Computed values

gaseous SeO2F, name: fluorodioxoselenium / ωB97X-D3(BJ) / Hirshfeld charge on the Se atom: 0.68 e / Hirshfeld charge on each O atom: -0.27 e / Hirshfeld charge on the F atom: -0.14 e / Hirshfeld spin population on the Se atom: 0.28 / Hirshfeld spin population on each O atom: 0.33 / Hirshfeld spin population on the F atom: 0.07
gallium zinc oxide (amorphous, 1 Ga per 5 Zn), Zn atom (bonded to 4 O; 3.94 Å from the defect) at interstitial H (charge -1; as H on metal; nearest metals Zn at 1.6 Å, Zn at 1.7 Å, Zn at 2.2 Å, Zn at 2.8 Å and Zn at 3.2 Å) / HSE06 on r²SCAN geometries (remark: such values missed their lab check; a learned potential made the glass; usually not the lowest form at this charge; includes a lasting rearrangement of the glass) / quadrupole coupling C_Q of ⁶⁷Zn: 13.8 MHz
the aqueous equilibrium [Fe(NH3)(H2O)5]²⁺ ⇌ [Fe(NH3)(OH)(H2O)3]⁺ + H2O + H⁺ / PBE0-D3(BJ)/SMD//B3LYP-D4 with no outer waters and a literature proton hydration energy (remark: the same calculation in ωB97M-V/SMD missed its lab check; the method's mean absolute error on like measurements is 4.1 log units) / pKa at 25 °C: 9.3
low-density amorphous InGaZnO₄ (5.53 g/cm³), In atom (bonded to 5 O; 3.38 Å from the defect) at interstitial H (charge -1; as a hydroxyl; nearest metals Zn at 2.4 Å, Ga at 2.5 Å, In at 2.5 Å, In at 2.8 Å and Ga at 3.2 Å) / HSE06 on r²SCAN geometries (remark: such values missed their lab check, which had only other elements; a learned potential made the glass; metals trap two of the electrons, and in HSE06 such forms are almost never as stable as charge +1; includes a lasting rearrangement of the glass) / quadrupole coupling C_Q of ¹¹⁵In: 274 MHz
F-covered Mo(110) at a coverage of 3.6 F atoms/nm², starting from the clean surface, 0.84 nm² cell / r²SCAN+rVV10 / mean Bader charge (added F bonded to 3 Mo): -0.76 e / mean F-Mo bond length (added F bonded to 3 Mo): 2.235 Å
rhombohedral LaAlO3 [R-3c], interstitial B, in the lowest form on its migration path / r2SCAN meta-GGA (remark: rough, as the host's stress is far from linear; a rival form or path lies close; depends on the cell's size; not checked against measurements) / relaxation volume (charge +3, Fermi level at the valence band top): 16.0 Å³ / relaxation volume (charge +3, Fermi level at the conduction band bottom): 13.2 Å³
germanium dangling bond with two Si back-bonds and one Ge back-bond near the SiO₂/Si₀.₂₅Ge₀.₇₅(001) interface, Si₀.₂₅Ge₀.₇₅ relaxed, 0.9 Å into the Si0.25Ge0.75 from interface 1, total charge 0, reaction: Ge-H → bare Ge + H in a nearby bond / r2SCAN meta-GGA (remark: one path at one site in one model; the products have a lower arrangement; only H's modes are counted, with one too many at the saddle; the same calculation in HSE06 missed its lab check) / zero-point correction to the forward barrier (with hydrogen): -0.031 eV / zero-point correction to the forward barrier (with deuterium): -0.022 eV / zero-point correction to the reverse barrier (with hydrogen): -0.037 eV / zero-point correction to the reverse barrier (with deuterium): -0.026 eV / zero-point correction to the reaction energy (with hydrogen): 0.006 eV / zero-point correction to the reaction energy (with deuterium): 0.004 eV
CHCH(O)CHCHC* dissociation into CCHCHCHO* and CH* on W(110) / optB88-vdW//rev-vdW-DF2 (remark: not checked against measurements) / reaction energy (each species adsorbed separately): -1.03 eV
ordered Hf₀.₅Zr₀.₅O₂ [Cmmm], Si incorporated on the O sublattice, on the 4g site with 1 Hf + 2 Zr neighbours at a mean 2.10 Å / HSE06 hybrid DFT / distance from the Si atom to its nearest neighbour, O (charge +6): 1.63 Å / displacement of the Si atom from the lattice site (charge +6): 1.85 Å / distance from the Si atom to its nearest neighbour, O (charge +4): 1.69 Å / displacement of the Si atom from the lattice site (charge +4): 1.74 Å / distance from the Si atom to its nearest neighbour, O (charge 0): 1.77 Å / displacement of the Si atom from the lattice site (charge 0): 1.05 Å
substitutional S at the Cu site 3.5 Å below the Al-terminated θ-CuAl₂(001) surface, S relaxes off the site / r²SCAN+rVV10 on rescaled rev-vdW-DF2 geometries (remark: the same calculation in rev-vdW-DF2 missed its lab check on pure metals; a host atom moved far off its site) / substitution energy (S taken from gaseous H2S minus H2, Cu returned to solid Cu): 1.72 eV
clean Pt(111), etch step NF3(g) → F (on 1 Pt) + NF2 (on 1 Pt) (NF3 breaking its N-F bond), 1.07 nm² cell / RPBE//r²SCAN+rVV10 (remark: not checked against measurements; its electronic state is in doubt) / activation barrier (from the adsorbed state): 0.33 eV / transition-state energy (relative to the separated reactants): 0.82 eV / reverse barrier: 1.37 eV / overall barrier (largest rise from any state to a later one): 0.82 eV
amorphous In-Zn oxide (In:Zn = 1:1), Zn atom (bonded to 4 O and 1 H; to 4 O without the defect; 2.01 Å from the defect) at interstitial H (charge -1; as H on metal; nearest metals Zn at 1.8 Å, In at 1.9 Å, Zn at 2.0 Å, Zn at 3.0 Å and In at 3.1 Å) / r2SCAN meta-GGA (remark: such values missed their lab check; a learned potential made the glass; it may ionize in a larger cell; usually not the lowest form at this charge) / quadrupole coupling C_Q of ⁶⁷Zn: -7.8 MHz / field-gradient asymmetry η: 0.81